Simulation summary

Within TASK on r2SCAN geometries, α-phase Ga₂O₃ (space group R-3c) with 6.25% of the Ga atoms replaced by Sb (2.6×10²¹ cm⁻³) (periodically repeated neutral dopants, lattice constants fixed at the undoped r2SCAN values, no SOC) (remark: not checked against measurements) is found to have an average energy of the Sb p-derived conduction-band level, referenced to the valence band maximum of 7.32 eV, a bottom of the Sb p level in the conduction band (above the valence band edge) of 6.81 eV, an E_top of the Sb p conduction-band level, E − E_VBM of 7.72 eV, a Sb p level filling (conduction band) of 0.0 % and a share on Sb of the Sb p level in the conduction band of 41 %.